Within r2SCAN+rVV10, the etch step (*Ge)2(*GeH)SiF + HF(g) + H2O(g) → (*Ge)2SiF2 + *GeH2 + H2O(g) (HF breaking the Si-Ge dimer bond, with H2O as the proton's relay) on Si$_{0.5}$Ge$_{0.5}$(100)-(2×1) slab with every dimer atom bonded to a single H (initial Si site coordination: 1 F at 1.61 Å + 3 Ge at 2.38/2.39/2.45 Å, A$_{cell}$ = 1.22 nm²) (remark: one random arrangement of the alloy; the saddle covers only a later part of the step) is found to have a lower bound on the imaginary frequency of the first-order saddle point of 306 cm-1. Within r2SCAN+rVV10, the etch step (*Si)SiF3 + HF(g) + H2O(g) → *SiH + H2O(g) + SiF4(g) (HF breaking the last Si-Si back bond, with H2O as the proton's relay) on Si(111), with one H on each top Si atom (1.15 nm² cell) is found to have a lower limit on the imaginary-mode frequency ν$_i$ at the saddle point of 241 cm-1. The etch step (*O)3Ti(OH) + HF(g) + H2O(g) → (*O)3TiF + H2O(g) + H2O(g) (HF replacing OH, with H2O as the proton's relay; Ti in place of the reacting Si atom) on α-cristobalite SiO2(101) with 4.9 single silanols per nm² (1.63 nm² cell) was studied in r2SCAN+rVV10 (remark: the saddle covers only a later part of the step; so low a frequency is only rough), where its lower limit on the imaginary-mode frequency ν$_i$ at the saddle point equals 90 cm-1. Within r2SCAN+rVV10, the etch step (*Ge)3GeH + H2O(g) + H2O(g) → (*Ge)2GeH(OH) + *GeH + H2O(g) (H2O breaking the Ge-Ge back bond, with a second H2O as the proton's relay) on H-Ge(111) surface with each top Ge atom singly terminated (simulation cell of 1.25 nm²) is found to have a lower limit on the imaginary-mode frequency ν$_i$ at the saddle point of 1080 cm-1.